DFT results

When Cu2TaGe in P4/mmm is calculated with DFT-r2SCAN (remark: metallic, and in good metals electrons carry most of the heat), the B/G is 2.13, the longitudinal sound velocity v_L is 5.04 km/s, the S-wave velocity V_S is 2.71 km/s, the Debye sound velocity v_D is 3.02 km/s, the T_D is 374 K and the amorphous limit of the lattice thermal conductivity is 1.0 W m-1 K-1.